Simulation summary

InGaZnO4 (P2/m), W on In's site next to a vacancy of Ga, Ga and Zn ordered in rows, charge +2, spin 1, on the In site with 6 O at a mean 2.19 Å, about C1 symmetry, nucleus: Ga with 5 O at 1.86 to 2.17 Å, 4.01 Å from the atom with the most spin
functional: DFT-HSE06
remark: the isotropic part lacks core polarization
⁶⁹Ga A-tensor eigenvalue of least magnitude: -45.6 MHz
⁶⁹Ga A-tensor eigenvalue of intermediate magnitude: -46.3 MHz
⁶⁹Ga principal hyperfine coupling constant (largest in magnitude): -47.5 MHz

non-crystalline In-Ga oxide of metal composition In:Ga = 3:1, O atom (bonded to 2 In and 1 Ga; 2.90 Å from the defect) at an O vacancy (charge 0; the missing O was bonded to 2 In and 1 Ga; nearest metals Ga at 1.6 Å, In at 2.2 Å, In at 2.6 Å, Ga at 3.0 Å and In at 3.6 Å)
functional: LAK on r2SCAN geometries
remark: such values missed their lab check; a learned potential made the glass
C_Q(¹⁷O): 3.39 MHz

non-crystalline In-Ga oxide of metal composition In:Ga = 1:2, O atom (bonded to 3 Ga; 2.44 Å from the defect) at an O vacancy holding one H (charge +1; as H on metal; the missing O was bonded to 2 In and 2 Ga; nearest metals Ga at 1.8 Å, Ga at 2.2 Å, In at 2.3 Å, In at 2.7 Å and Ga at 3.5 Å)
functional: DFT-r2SCAN
remark: not checked against measurements; a learned potential made the glass; includes a lasting rearrangement of the glass; without the cell's charged background, about 0.2 eV higher per unit of positive charge; with the core hole its sign may differ
initial-state chemical shift of the O 1s binding energy from its mean in the defect-free film: 0.04 eV
defect-induced initial-state shift in the O 1s binding energy of the same atom: -0.21 eV

reaction Ti(N(CH3)2)3(Cp)* → Ti(N(CH3)2)3* + (Cp)* on Si-terminated C54-TiSi2(111)
functional: RPBE//rev-vdW-DF2
remark: a much lower path may exist; DFT didn't follow the whole path
apparent activation energy relative to the gas-phase reactant: 1.80 eV